## H on O's site in a stack of amorphous Al2O3 between Ru(0001) electrodes, 1.1 Å from the electrode's outer plane at interface 1, at a site bonded to 2 Al + 1 Ru, 10.5×10¹³ per cm²
LAK results
remark: one site in one model; the defect moves or rebonds away from this site; not checked against measurements
formation energy at the metal gate Fermi level, chemical potentials from H2 and O2 molecules: 3.48 eV

## clean Ru(0001), C atom (in C6H18N3Si; bonded to 3 H and N; C-N 1.48 Å; one of 5 alike) of reacted SiH(NMe2)3 (split into C6H18N3Si (on Ru) and H (on Ru)), adsorbed at a surface density of 0.99 × 10¹⁴ per cm²
r2SCAN ΔSCF on r2SCAN+rVV10 geometries results
remark: not checked against measurements; other products may be lower
ΔBE(C 1s) vs. C bonded to 3 H and N in SiH(NMe2)3(g) (adsorbate-free surface work function added): -0.63 eV
initial-state part of the C 1s shift (relative to C bonded to 3 H and N in gaseous SiH(NMe2)3, after adding the adsorbate-free surface's work function): 1.82 eV
final-state (screening) part of the C 1s shift (relative to C bonded to 3 H and N in gaseous SiH(NMe2)3, after adding the adsorbate-free surface's work function): -2.45 eV

## P42/nmc ZrO2 containing 6.25 cation% Y, 3.12 cation% Ge and compensating vacancies on 1.56% of O sites, fully relaxed, single Zr29Y2GeO63 SQS
DFT (LDA) results
remark: not checked against measurements
calculated VBM–CBM gap (counting any defect levels): 4.07 eV

## 2H-WS2 (P63/mmc) with a substitutional N_S density of 7.7×10²⁰ cm⁻³ (2.08% of the S sublattice), neutral dopants periodically arranged in the layered bulk, cell fixed to the undoped r2SCAN+rVV10 one, spin-orbit interaction omitted
r2SCAN on r2SCAN+rVV10 geometries results
remark: not checked against measurements
calculated band gap Eg of the undoped host: 1.149 eV

## Al3V in I4/mmm, #139, random substitution of aluminum by vanadium, D022 structure, 6.2 per 100 lattice sites, or 8% of the Al sites, begun with parallel moments, atoms at rest, averaged over directions
LDA + Kubo-Greenwood on PBEsol geometries results
remark: not checked against measurements; unreliable and perhaps mostly an artifact, as the method gives even the perfect crystal a sizable resistivity; the host has few or slow carriers, so it may be off severalfold
spin-up residual resistivity (spin parallel to the initial moments): 690 μΩ cm
residual electrical resistivity of the down-spin subband alone (initial moments taken as spin up): 690 μΩ cm

## clean Mo(110), ordered monolayer of the thiol C4H10S (R-SH → RS* + ½ H2, R = butyl), surface density 4.77 molecules per nm², 1 in each cell
optB88-vdW on rev-vdW-DF2 geometries results
remark: not checked against measurements; noisy by about 0.05 eV
WF of the uncoated surface: 4.85 eV

## migration of the C atom deeper into Pd at its (111) surface, 1.7 C atoms/nm², from the lowest-energy site within 2.15 Å below the surface to the lowest-energy site at a depth of 2.15–4.3 Å
BEEF-vdW + harmonic transition-state theory on rescaled rev-vdW-DF2 geometries and vibrations results
log₁₀(k/s⁻¹) at 200 °C: -3.2
log₁₀(k/s⁻¹) at 300 °C: -0.4
log₁₀(k/s⁻¹) at 400 °C: 1.5

## CH3O adsorbed on Ni/Si-terminated NiSi(010) (axes b < a < c)
optB88-vdW//rev-vdW-DF2 results
remark: the same calculation in rev-vdW-DF2 missed its lab check
energy of formation from CH4(g), H2O(g) and H2(g): -0.28 eV

## PdF4 in Fdd2, #43
optB88-vdW//rev-vdW-DF2 results
remark: not checked against measurements; counts from a falsely ferromagnetic state of an element
Gibbs free energy of formation at 200 °C from solid Pd and F2 gas at 1 bar (harmonic approximation): -0.983 eV atom⁻¹
Gibbs free energy of formation at 300 °C from solid Pd and F2 gas at 1 bar (harmonic approximation): -0.918 eV atom⁻¹
Gibbs free energy of formation at 400 °C from solid Pd and F2 gas at 1 bar (harmonic approximation): -0.854 eV atom⁻¹

## gaseous GaMe, name: methylgallium
ωB97X-D3(BJ) results
vibrational zero-point energy: 0.918 eV
lowest vibrational frequency in the harmonic approximation: 490 cm⁻¹
highest harmonic frequency ω_max: 3106 cm⁻¹

## gas-phase dissociation LaCl3(NCMe)⁺ → LaCl2(NCMe)⁺ + Cl, NCMe: acetonitrile
ωB97M-V//ωB97X-D3(BJ) results
remark: not checked against measurements
reaction energy for dissociation at 0 K: 1.07 eV

## gaseous RuI2(CO)2, name: dicarbonyldiiodoruthenium
ωB97M-V without VV10//ωB97X-D3(BJ) results
magnitude of the dipole moment: 0.61 D

## wurtzite AlN, Be–C complex (Be_Al–C_N), charge 0, C3v symmetry, atom: the defect's C, with 3 Al as neighbours
DFT (r2SCAN) results
Einstein frequency along the stiffest axis (all other atoms fixed): 722 cm⁻¹
ν̃_E (intermediate-stiffness axis, all other atoms fixed): 721 cm⁻¹
Einstein wavenumber along the softest principal axis (all other atoms fixed): 412 cm⁻¹

## an isolated pair of neutral C and Ti atoms, lowest electronic state found, spin-unrestricted
scalar-relativistic LDA results
remark: unlike r2SCAN's
net number of unpaired spins at a separation of 0.4 Å: 2
net number of unpaired spins at a separation of 0.45 Å: 2
net number of unpaired spins at a separation of 0.5 Å: 2
net number of unpaired spins at a separation of 0.9 Å: 0.00

## Pca2₁ Hf0.5Zr0.5O2 with 6.25% Sn on the cation sites, (001) film, +2% epitaxial strain, one Hf15Zr15Sn2O64 SQS supercell
DFT (PBEsol) results
remark: not checked against measurements
calculated VBM–CBM gap (counting any defect levels): 3.62 eV

## free-standing rs-MgO(110) (bulk space group Fm-3m, thickness of 10 cation layers), 2×2 slab model with a 50 Å² cross section, 2 NH3 added to each of its two faces
r2SCAN on r2SCAN+rVV10 geometries results
remark: not checked against measurements; sensitive to the arrangement of H
absolute value of the vacuum-level discontinuity across the film: 0.01 eV